Simulation summary

* ZnTe in F-43m, Re substituting for Zn, 1 in 16: WC total spin moment ms of the cell 0.999 Bohr magnetons, highest spin moment of any atom 0.741 Bohr magnetons